Calculated properties

Calculations on SrPd4SbP2 (space group P4/mmm) with DFT (r2SCAN) yield a heat of formation of -0.71 eV per atom.

Calculations on WCoRuIr (space group Pmmm) with DFT (r2SCAN) yield a worst-axis resistivity scaling figure of merit ρ0 × λ of 20.2 ×10⁻¹⁶ Ω m².

Calculations on monoclinic IrCoTa2Ge2 (space group Pm) with r²SCAN shifted to the HSE06 gap yield a calculated E_onset − Eg of 0.60 eV, a photon energy at which the direct absorption coefficient reaches 10 μm⁻¹ of 2.54 eV, a direct absorption coefficient at 589 nm of 0.64 per μm and a photovoltaic efficiency limit of a 0.5 μm film from direct optical transitions of 14.9 %.

Calculations on orthorhombic AlTiB4 (space group Immm) with DFT (r2SCAN) yield a small-sphere absorption in water over the 400–700 nm range of 14 μm²/μm³ and a small-sphere absorption in water over the 700–1350 nm range of 6.4 μm²/μm³.

Calculations on monoclinic C21H16N2O (space group Cc) with r²SCAN+rVV10 yield a Bader partial charge averaged over C sites of 0.10 e, a Bader partial charge averaged over H sites of 0.11 e, a Bader partial charge averaged over O sites of -1.29 e and a Bader partial charge averaged over N sites of -1.32 e.

With r²SCAN+rVV10, we obtain for YAg2Te3 (space group C2/m) an average Bader volume of Ag of 22.4 Å3, an average Bader volume of Y of 16.0 Å3 and an average Bader volume of Te of 38.7 Å3.

With DFT (r2SCAN), we obtain for monoclinic Rh3Ag2O8 (space group C2/m) (remark: elastically unstable) a density of 6.67 g cm⁻³.

With r²SCAN+rVV10, we obtain for orthorhombic AuYCaTe2Se (space group Cmcm) a hole effective mass along a of 0.39 m0, a hole mass along the b-axis of 0.61 m0 and a hole effective mass along the c axis of 0.86 m0.

Calculations on orthorhombic Tl2SeS (space group Fmmm) with hybrid DFT (HSE06) yield a calculated smallest direct band-gap energy Eg,dir of 1.28 eV, a calculated band-gap energy (incl. SOC) of 0.66 eV and a calculated min. direct gap (incl. SOC) of 1.04 eV.

Calculations on CaYPd5P2 (space group P4/mmm) with DFT (r2SCAN) yield a per-atom electron population of the occupied Y(4d) states of 2.0, a mean energy of the filled yttrium 4d states measured from the Fermi level of -3.58 eV, a per-atom electron population of the occupied Pd(4d) states of 9.4, a mean energy of the filled palladium 4d states measured from the Fermi level of -3.47 eV, a per-atom electron population of the occupied P(3p) states of 3.6 and a mean energy of the filled phosphorus 3p states measured from the Fermi level of -5.17 eV.

With DFT (r2SCAN), we obtain for cubic GaZnLa2 (space group Fm-3m) a small-sphere absorption in water over the 400–700 nm range of 16 μm²/μm³ and a small-sphere absorption in water over the 700–1350 nm range of 4.0 μm²/μm³.

Calculations on hexagonal ZrHfSbP (space group P6_3mc) with DFT (r2SCAN) yield a second-order elastic constant C11 of 189 GPa, a second-order elastic constant C12 of 78.0 GPa, a second-order elastic constant C13 of 94.4 GPa, a second-order elastic constant C33 of 213 GPa and a second-order elastic constant C44 of 116 GPa.

With DFT (r2SCAN), we obtain for Au10Al2Bi (space group Fmmm) a DOS at EF with SOC of 0.35 per eV per atom.

With DFT (r2SCAN), we obtain for tetragonal ZnPt4Ba2Ge3 (space group P-4m2) a per-atom electron population of the occupied Ge(4s) states of 1.6, a mean energy of the filled germanium 4s states measured from the Fermi level of -8.76 eV, a per-atom electron population of the occupied Ge(4p) states of 3.1 and a mean energy of the filled germanium 4p states measured from the Fermi level of -3.47 eV.

Calculations on triclinic C6H16Cu2N2O12 (space group P-1) with r²SCAN+rVV10 yield a hole effective mass along a direction 15° from [10−1] of 23 m0 and a hole effective mass along a direction 5° from [101] of 31 m0.

Calculations on orthorhombic Ga2BaO4 (space group Ama2) with DFT (r2SCAN) yield a hole effective mass along a of 1.8 m0, a hole mass along the b-axis of 3.1 m0 and a hole effective mass along the c axis of 8.9 m0.

Calculations on monoclinic V2BiNa3O8 (space group P2_1/c) with DFT (r2SCAN) yield a Bader partial charge averaged over Na sites of 0.89 e, a Bader partial charge averaged over Bi sites of 2.07 e, a Bader partial charge averaged over V sites of 2.24 e and a Bader partial charge averaged over O sites of -1.15 e.

Calculations on tetragonal InTaRh2 (space group P4/mmm) with DFT (r2SCAN) yield a DOS at EF of 0.56 per eV per atom.

With DFT (r2SCAN), we obtain for tetragonal ReTl3ClF6 (space group P4/mbm) a hole effective mass along the c axis of 14 m0.

Calculations on hexagonal CrSi2 with hybrid DFT (HSE06) yield a calculated smallest direct band-gap energy Eg,dir of 1.61 eV and a calculated band-gap energy (incl. SOC) of 1.38 eV. Experiment gives CrSi2 (P6222) a smallest direct gap of 0.67 eV (optical absorption) and a band gap of 0.3 eV (300 K).

Calculations on SrMgHgF6 (space group P-31c) with DFT (r2SCAN) yield a volume of 15.4 A^3/atom.

With DFT (r2SCAN), we obtain for tetragonal Zn2ZrLa (space group P4/mmm) a worst-axis resistivity scaling figure of merit ρ0 × λ of 30.0 ×10⁻¹⁶ Ω m².

With DFT (r2SCAN), we obtain for tetragonal BiAu2Mg2 (space group P4/mbm) a CIELAB lightness of 89, a CIELAB red-green coordinate a* of 0.00, a CIE b* of 0.00 and a chroma C* of 0.00.

With DFT (r2SCAN), we obtain for tetragonal InY3 (space group I4/mmm) a spectral width of the hyperbolic regime of 0.00 eV and an average imaginary part of the interband relative permittivity (800–2500 nm) of 40.